At the PBEsol + dilute-defect thermodynamics level, PtAl (P213, No. 198) (0.2 at% Al above stoichiometry) (remark: the same calculation in r2SCAN missed its lab check on diffusion in compounds; a lower path may exist) shows an effective activation energy at 300 °C of diffusion by the divacancy, formation plus migration of 4.23 eV.
According to RPBE + dilute-defect thermodynamics, TiSi2 (Fddd, No. 70) (Si excess of 0.2 at.%, cell axes labeled in order of increasing length) (remark: the same calculation in r2SCAN missed its lab check on diffusion in compounds; a lower path may exist) has an effective activation energy at 300 °C of diffusion by the divacancy, formation plus migration (along b) of 4.68 eV.
At the PBEsol + dilute-defect thermodynamics level, ZrAl (Cmcm, No. 63) (0.2 at% Zr above stoichiometry) (remark: the same calculation in r2SCAN missed its lab check on diffusion in compounds; a lower path may exist) shows an effective activation energy at 300 °C of diffusion by the divacancy, formation plus migration (along c) of 5.36 eV.